First-principles data

Calculations on the gas-phase reaction Al(C2H5)F2 → Al(CH2)F2 + CH3 with a collision-limit estimate on ωB97M-V//PBE0-D3(BJ) with Lindemann falloff (remark: not checked against measurements) yield a log₁₀ k_ub (s⁻¹), upper bound at T = 300 °C and p(N2) = 100 Pa of -13.4.
Calculations on an O atom (bonded to 2 Ga and 1 Zn; 2.66 Å from the defect) at an O vacancy (charge +2; the missing O was bonded to 3 Ga; nearest metals Ga at 2.4 Å, Ga at 2.5 Å, Ga at 2.6 Å, Ga at 2.8 Å and Zn at 3.0 Å) in amorphous GaZnO_x (Ga/Zn = 2/1) with r²SCAN (remark: such values missed their lab check; a learned potential made the glass; includes a lasting rearrangement of the glass; the sign means little, as η is near 1) yield a nuclear quadrupole coupling constant C_Q of ¹⁷O of -5.52 MHz and an EFG asymmetry parameter η of 1.
With rev-vdW-DF2, we obtain for the band of the Si-H stretch of SiH3 bonded to Si (one mode per cell) at the reacting site after the step SiH4(g) → SiH3* + H* (at the two atoms of one dimer (bare Si and bare Si)) on clean Si0.25Ge0.75(001)-2×1 (simulation cell of 2.5 nm²) (remark: the product may have lower forms) an avg. bond length (stretching bonds) of 1.498 Å.
With rev-vdW-DF2, we obtain for the reaction Ti(NH3)Cp2* → Ti(NH3)(Cp)* + (Cp)* on N/Ti-terminated TiN(100) (remark: this method puts whole depositions too far uphill) a surface reaction energy ΔE, each adsorbate in its own cell of -0.02 eV.
With ωB97M-V/SMD//B3LYP-D4, we obtain for the aqueous reaction of water with the SiGe model cluster GeHF2-SiH3 that breaks the Ge–Si bond (associative mechanism in pure water, 3 extra explicit H2O, alternative to the lowest-energy path found) (remark: this method missed its lab check; rough, as a constrained structure stands in for a saddle; ωB97M-V's barriers for Ge and SiGe are far above those from measured etch rates) a maximum Gibbs energy rise from the reactants or any minimum to a later transition state at 25 °C of 175.3 kJ/mol.
With DD-PBE0, we obtain for molecular H2 trapped interstitially in an amorphous In/Ga/Zn oxide, In:Ga:Zn = 2:1:2 (remark: a learned potential made the glass; not checked against measurements) a SD across sites bordering voids of the minimum one-step dissociation barrier of H2 to M–H and OH (charge state 0) of 0.05 eV and a σ(min. single-hop E_a) over void-adjacent sites (H2 migration, q = 0) of 0.28 eV.
With r²SCAN + spin-orbit coupling + Boltzmann transport with a constant mean free path, we obtain for YZn12 in I4/mmm, #139 (relaxed using the r2SCAN functional) (remark: not checked against measurements) a transverse orbital magnetoresistance ratio averaged over three axes for field times mean free path of 100 T nm of 2.9 %, a transverse orbital magnetoresistance ratio averaged over three axes for field times mean free path of 1000 T nm of 73 %, a relative resistivity change from orbital motion in a longitudinal magnetic field, averaged over three axes at Bℓ = 100 T nm of 1.8 % and a relative resistivity change from orbital motion in a longitudinal magnetic field, averaged over three axes at Bℓ = 1000 T nm of 31 %.
Calculations on the reaction HCOOH* → HCOO* + H* on Rh(211) with RPBE//rev-vdW-DF2 (remark: not checked against measurements) yield a surface reaction energy ΔE, each adsorbate in its own cell of -0.75 eV.
With r²SCAN + Kubo-Greenwood on PBEsol geometries, we obtain for randomly distributed Al_Zr substitutional defects in zirconium nitride (ZrN) in Fm-3m, #225 (5.8 defects per 100 lattice sites, i.e. 12% of the Zr sublattice, static lattice, directionally averaged) (remark: not checked against measurements) a residual (zero-temperature) resistivity of 27.5 μΩ-cm and a specific residual resistivity of the defects ρ_0/c of 4.8 μΩ cm per % of sites.
With PBEsol (partly with r²SCAN force constants) + T-matrix and Boltzmann transport, we obtain for a H substitutional on N in β-silicon nitride (H relaxed away from the 2c N site (site on the triad axis), neutral charge state, mean over directions) (remark: the same calculation in r2SCAN missed its lab check; this method makes the pure crystal's conductivity far too high; rough, as an atom is too loosely held to be harmonic) a lattice thermal conductivity at 300 K for a defect concentration of 1 × 10¹⁷ cm⁻³ of 162 W/m-K, a κ_L at 300 K with 1 × 10¹⁸ defects/cm³ of 158 W/m-K, a lattice thermal conductivity at 300 K for a defect concentration of 1 × 10¹⁹ cm⁻³ of 131 W/m-K and a phonon thermal conductivity at 300 K and a defect density of 1 × 10²⁰ cm⁻³ of 62.8 W/m-K.
With r²SCAN+rVV10//rev-vdW-DF2, we obtain for the reaction SiCl* → Cl* + Si* on Si-terminated Mo5Si3(110) (remark: the same calculation in rev-vdW-DF2 missed its lab check; the saddle is mainly another motion than the bond's breaking) a reaction barrier measured from the adsorbed reactant of 1.09 eV.
Calculations on Ge-doped rocksalt AlN with Ge on 12.5% of cation sites and charge-compensating cation vacancies on 4.17% (fully relaxed Al40Ge6N48 supercell, one special quasi-random structure) with r²SCAN (remark: the same calculation in r2SCAN+rVV10 missed its lab check) yield a ΔE relative to wurtzite of 378.8 meV per formula unit.